| Formula | System | Method | Bader charge on O in the ground state [e] | QTAIM charge of O in the presence of the core hole, including the hole's charge [e] | ΔN_Bader of the adsorbate (core-hole state minus ground state, overestimates charge transfer) |
|---|---|---|---|---|---|
| adsorbate-free Ir (111) facet | O atom (bonded to H and C, and to Ir of the surface) of intact adsorbed MeOH, coverage 0.98 per nm² | r2SCAN on r2SCAN+rVV10 geometries | -1.16 | -0.81 | 0.41 |